1. monoclinic In2Al16Cu9Ag9 (space group Cm), well-separated dopants: r²SCAN+rVV10 (remark: doubtful: it includes the strain energy of another functional's geometry) interaction energy of the pair (negative for attraction) -0.137 eV
2. triclinic Al7Ag3Y3Ge (space group P-1), middle pair: N12 (remark: doubtful: it includes the strain energy of another functional's geometry) interaction energy of the pair (negative for attraction) -0.012 eV
3. triclinic AlNb7B6 (space group P-1), two dopants in close proximity: HSE12 (remark: doubtful: it includes the strain energy of another functional's geometry) interaction energy of the pair (negative for attraction) -0.131 eV
4. monoclinic Ga2Ag4Mg2OF13 (space group Pm), middle pair: PBE0 (remark: doubtful: it includes the strain energy of another functional's geometry) interaction energy of the pair (negative for attraction) -0.052 eV
5. monoclinic BiHg7O8 (space group Cm), well-separated dopants: r²SCAN+D3(BJ) (remark: doubtful) interaction energy of the pair (negative for attraction) -1.402 eV
6. triclinic Al7In4GeP12 (space group P1), middle pair: DFT-r2SCAN (remark: doubtful: the reference from which the result counts may be unsound) interaction energy of the pair (negative for attraction) -0.226 eV
7. triclinic ZnCuCd5STe6 (space group P1), middle pair: DFT-PBEsol (remark: doubtful) interaction energy of the pair (negative for attraction) -0.112 eV
8. Ru2Al11Pb (space group P1), middle pair: r²SCAN+SOC (remark: doubtful: it includes the strain energy of another functional's geometry) interaction energy of the pair (negative for attraction) -0.243 eV
9. rhombohedral Sn4Pb4Se2SbTe5 (space group R3m), middle pair: r²SCAN+rVV10 interaction energy of the pair (negative for attraction) 0.185 eV
10. triclinic In5Cu10B5Se18Br2 (space group P1), two dopants in close proximity: r²SCAN+rVV10 interaction energy of the pair (negative for attraction) -0.649 eV
11. triclinic InAl9Ga2P6Sb6 (space group P1), two dopants in close proximity: DFT (LDA) (remark: doubtful: it includes the strain energy of another functional's geometry) interaction energy of the pair (negative for attraction) 0.007 eV
12. InAlGa6Sb8 (space group Pm), close pair: TPSSh (remark: doubtful: it includes the strain energy of another functional's geometry) interaction energy of the pair (negative for attraction) 0.000 eV
13. Mg2Al4Ti2SO11 (space group P1), close pair: DFT-HSE06 (remark: doubtful: the reference from which the result counts may be unsound) interaction energy of the pair (negative for attraction) -0.851 eV
14. triclinic W6ZrB7 (space group P-1), two dopants in close proximity: DFT-HSE06 (remark: doubtful: it includes the strain energy of another functional's geometry) interaction energy of the pair (negative for attraction) 0.118 eV
15. triclinic Cd4Mg4S2AsTe5 (space group P1), two dopants in close proximity: BEEF-vdW (remark: doubtful: it includes the strain energy of another functional's geometry) interaction energy of the pair (negative for attraction) -0.479 eV
16. orthorhombic Cs8SeCl5Br2 (space group Imma), middle pair: r²SCAN+D3(BJ)-ATM (remark: doubtful: it includes the strain energy of another functional's geometry) interaction energy of the pair (negative for attraction) 0.016 eV
17. monoclinic In2Cu7FeMg2 (space group P21), middle pair: r²SCAN+rVV10 (remark: doubtful: it includes the strain energy of another functional's geometry) interaction energy of the pair (negative for attraction) -0.053 eV
18. Hf2Zr16Zn3N3 (space group P1), middle pair: MACE-MPA-0 (machine-learned potential) interaction energy of the pair (negative for attraction) -0.001 eV
19. monoclinic Mo11HfGe4 (space group Cc), well-separated dopants: r²SCAN+SOC (remark: doubtful: it includes the strain energy of another functional's geometry) interaction energy of the pair (negative for attraction) 0.064 eV
20. triclinic Sr5Ba10O13Br2 (space group P1), well-separated dopants: DFT-r2SCAN interaction energy of the pair (negative for attraction) 0.167 eV
21. trigonal W9Nb3S16Cl2Te6 (space group P3), two dopants in close proximity: PET-OMAD-S (machine-learned potential) (remark: doubtful: it includes the strain energy of another functional's geometry) interaction energy of the pair (negative for attraction) 0.316 eV
22. orthorhombic Ga5In2GeP2As6 (space group Amm2), well-separated dopants: DFT-r2SCAN (remark: doubtful) interaction energy of the pair (negative for attraction) -0.026 eV
23. In2AlGa5As6Sb2 (space group P3m1), far pair: SevenNet-l3i5 (machine-learned potential) interaction energy of the pair (negative for attraction) -0.217 eV
24. cubic Sn7ZnIr4 (space group Fd-3m), well-separated dopants: r²SCAN+SOC (remark: doubtful: it includes the strain energy of another functional's geometry) interaction energy of the pair (negative for attraction) -0.016 eV
25. CdIn5Al6N12 (space group Pmm2), far pair: r²SCAN+D3(BJ) interaction energy of the pair (negative for attraction) -0.040 eV
26. monoclinic Sn6Ge14As (space group Cm), two dopants in close proximity: DFT-HSE06 (remark: doubtful: it includes the strain energy of another functional's geometry) interaction energy of the pair (negative for attraction) 0.045 eV
27. Cd5RuTe6 (space group P1), close pair: HSE12s (remark: doubtful: it includes the strain energy of another functional's geometry) interaction energy of the pair (negative for attraction) -0.262 eV
28. triclinic In3GaZn8La3 (space group P-1), middle pair: DFT (LDA) (remark: doubtful: it includes the strain energy of another functional's geometry) interaction energy of the pair (negative for attraction) 0.034 eV
29. monoclinic Sc8S4AsSe7 (space group C2), well-separated dopants: r²SCAN+SOC (remark: doubtful: it includes the strain energy of another functional's geometry) interaction energy of the pair (negative for attraction) -0.146 eV
30. monoclinic Fe4Bi2SO8 (space group Pm), well-separated dopants: DFT-PBEsol (remark: not the ground state; doubtful) interaction energy of the pair (negative for attraction) -1.836 eV
31. tetragonal Cd12Be3As2Se13 (space group I-4), well-separated dopants: OFR2 (remark: doubtful: it includes the strain energy of another functional's geometry) interaction energy of the pair (negative for attraction) -0.085 eV
32. Ca3Zr3Te3S2O16 (space group P1), far pair: MACE-MPA-0 (machine-learned potential) interaction energy of the pair (negative for attraction) 0.146 eV